low-cristobalite SiO2(101) (single-silanol coverage: 4.9 nm⁻²), band of the antisymmetric Mo-Cl stretch of Cl bonded to Mo (the lower in wavenumber of 2 such; one mode per cell) at the reacting site before the step O-MoCl4* + H2O + H2O → O-MoCl3(OH)* + HCl + H2O (earlier: MoCl5 binds at O-H and loses Cl as HCl), 1.6 nm² cell by rev-vdW-DF2 (remark: not checked against measurements; less sure, as it couples to atoms that were held) → integrated IR absorption intensity per cell, polarised along the surface normal 5.8 km/mol
otherwise H-passivated Si(001)-(2×1) surface, band of the bend of GeH bonded to Ge and two Si (2 modes per cell) at the reacting site after the step SbH3(g) → SbH2* + H* (at the two atoms of one dimer (bare Ge and bare Ge)), 2.4 nm² cell by r2SCAN+rVV10 (remark: not checked against measurements; this method's intensities are noisy on Si and Ge, and weak ones by twofold or more; the product may have lower forms) → integrated IR absorption intensity per cell, polarised along the surface normal 0.6 km/mol
hydroxylated α-Al2O3(0001), with 5.1 terminal OH and 5.1 bridging OH per nm², band of the O-H stretch of OH bonded to three Al (7 modes per cell), 1.4 nm² cell by DFT-PBEsol (remark: not checked against measurements) → integrated IR absorption intensity per cell, polarised along the surface normal 150 km/mol
OH-terminated wurtzite ZnO(0001) (5.6 bridging OH nm⁻²), band of the O-H stretch of OH bonded to three Zn (2 modes per cell) at the reacting site before the step O-H* + SiMe3(NMe2) → O-SiMe3* + HNMe2, 1.1 nm² cell by DFT-PBEsol (remark: not checked against measurements; the slab has an unscreened polarization field; rough, from few k-points) → in-plane IR intensity per cell (x + y) 1.0 km/mol